Computed values

Task: estimate the r2SCAN result for LaNiAs [P6$_{3}$/mmc, no. 194].
Answer: computed band gap 0.0 eV

Q: What does r²SCAN+rVV10 give for PbSn$_{2}$Cl$_{6}$ [P2$_{1}$/c, no. 14]?
A: The mean Bader charge (Pb) is 1.35 e, the mean Bader charge (Sn) is 1.35 e and the mean Bader charge (Cl) is -0.67 e.

Q: What does r²SCAN+U give for MnSe$_{3}$O$_{9}$ [Cc, no. 9]?
A: The mean Bader basin volume (Mn) is 10.4 Å³, the mean Bader basin volume (Se) is 11.5 Å³ and the mean Bader basin volume (O) is 17.2 Å³.

Task: estimate the r2SCAN result for NbV$_{2}$Rh [Ama2, no. 40].
Answer: width of hyperbolic range 0.00 eV and mean interband ε2 from 800 to 2500 nm 71

Q: What does r2SCAN give for Li$_{2}$CuP$_{2}$O$_{7}$ [C2/c, no. 15]?
A: The electron mass (at 15° from c) is 42 m_e and the electron mass (at 15° from the normal to the bc plane) is 50 m_e.

Task: estimate the r2SCAN result for Dy$_{2}$Ni$_{12}$As$_{7}$ [P-6, no. 174].
Answer: plasma frequency 1.95 eV, rms Fermi velocity 1.95 ×10⁵ m/s, resistivity times mean free path 28.0 ×10⁻¹⁶ Ω m², lowest plasma frequency 1.31 eV, highest plasma frequency 2.84 eV and resistivity times mean free path along best axis 14.7 ×10⁻¹⁶ Ω m²

Q: What does r2SCAN give for RuIrGaSi [F-43m, no. 216]?
A: The interband ε2 (0.5 eV) is 44, the interband ε2 (0.75 eV) is 24, the interband ε2 (1 eV) is 23, the interband ε2 (1.25 eV) is 21, the interband ε2 (1.5 eV) is 18 and the interband ε2 (2 eV) is 14.

Q: What does r2SCAN give for MgPdPt2O6 [Cmmm]?
A: The elastic constant (C11) is 345 GPa, the elastic constant (C12) is 142 GPa, the elastic constant (C13) is 119 GPa, the elastic constant (C22) is 356 GPa, the elastic constant (C23) is 141 GPa and the elastic constant (C33) is 367 GPa.

Task: estimate the r2SCAN result for Mg$_{4}$AuSn [Pnma, no. 62].
Answer: resistivity times mean free path along worst axis 23.2 ×10⁻¹⁶ Ω m²

Q: What does r2SCAN give for AuSb$_{2}$As [Pmm2, no. 25]?
A: The mean Bader charge (Au) is -0.54 e, the mean Bader charge (Sb) is 0.51 e and the mean Bader charge (As) is -0.48 e.

Task: estimate the r2SCAN result for AgGa$_{2}$Al$_{3}$ [C2/m, no. 12].
Answer: unscreened plasma energy of free electrons 8.63 eV, least unscreened plasma energy over polarisations 8.03 eV, lowest plasmon 14.51 eV, plasmonic quality −ε1/ε2 at 633 nm 1.2, sunlight absorbed by an opaque piece 14 % and daylight through a 10 nm film 9 %

Q: What does r²SCAN+rVV10 give for ScGa2Br5 [C2/c]?
A: The hole mass (at 9° from the normal to the ab plane) is 0.75 m_e, the hole mass (at 9° from a) is 5.2 m_e and the hole mass (along b) is 7.3 m_e.

Q: What does r2SCAN give for Mg$_{6}$IrPd$_{5}$ [Cmmm, no. 65]?
A: The volume is 15 Å³ per atom.

Task: estimate the r2SCAN result for Ti$_{3}$Ni$_{2}$Pd$_{2}$P$_{4}$ [Pm, no. 6].
Answer: energy of formation -1.0 eV per atom

Q: What does r²SCAN+U give for Ba$_{4}$Mn$_{3}$PuO$_{12}$ [C2/m, no. 12]?
A: The distance to the next valence band of its spin is 0.02 eV.

Task: estimate the r²SCAN+U result for BaMnFeF$_{7}$ [C2/c, no. 15].
Answer: elastic constant (C11) 90.5 GPa, elastic constant (C12) 57.0 GPa, elastic constant (C13) 41.7 GPa, elastic constant (C22) 115 GPa, elastic constant (C23) 46.6 GPa and elastic constant (C33) 124 GPa